According to r2SCAN shifted to the HSE06 gap, orthorhombic AgBSe$_{2}$ (Pna2$_{1}$) has a static refractive index n(0) of 2.74, an optical dielectric constant of 7.52, a n at 589 nm of 2.95, a Δn(λ → ∞) of 0.052, an optical birefringence at 589 nm of 0.061 and an E$_{onset}$ (direct absorption, α = 1/μm) of 2.97 eV.